formula & space group & system & functional & thermoelectric power from the band structure alone for 10¹⁹ electrons/cm³ at 600 K [μV K⁻¹] & transport effective mass at an electron density of 10¹⁹ cm⁻³ and 600 K [m_0] & electron Fermi-surface complexity factor (carrier density 10¹⁹ cm⁻³, T = 600 K) & peak thermoelectric power factor (PF) for electrons at 600 K with a constant relaxation time of 10 fs [μW/(cm K²)] & best-axis power factor S²σ at optimal electron doping at 600 K for a relaxation time of 10 fs [μW/(cm K²)] & n-type power factor anisotropy at 600 K (best-axis peak over worst-axis value at the same doping) \\
\hline
AsBa$_3$N & P6$_3$/mmc, #194 & temperature: 600, bands: hse06, doping: 19 & Boltzmann transport at a constant relaxation time (r²SCAN's bands fitted to HSE06's, with spin-orbit coupling) & -355 & 0.50 & 2.0 & 18.0 & 29.1 & 1.4 \\
Sb$_2$SnTe$_4$ & R$\bar{3}$m, #166 & temperature: 600, bands: hse06, doping: 19 & Boltzmann transport at a constant relaxation time (r²SCAN's bands fitted to HSE06's, with spin-orbit coupling) & -197 & 0.22 & 1.4 & 67.1 & 69.3 & 1.0 \\
InRb$_2$Se$_4$Tl & I$\bar{4}$2m, #121 & temperature: 600, bands: hse06, doping: 19 & Boltzmann transport at a constant relaxation time (r²SCAN's bands fitted to HSE06's, with spin-orbit coupling) & -349 & 0.49 & 1.9 & 18.2 & 31.9 & 2.8 \\
AuSbTe & C2/c, #15 & temperature: 600, bands: hse06, doping: 19 & Boltzmann transport at a constant relaxation time (r²SCAN's bands fitted to HSE06's, with spin-orbit coupling) & -346 & 0.29 & 6.1 & 42.8 & 68.4 & 3.1 \\
MoTe$_2$ & P6$_3$/mmc, #194 & temperature: 600, bands: hse06, doping: 19 & Boltzmann transport at a constant relaxation time (r²SCAN's bands fitted to HSE06's, with spin-orbit coupling) & -428 & 0.44 & 5.6 & 44.6 & 50.0 & 1.2 \\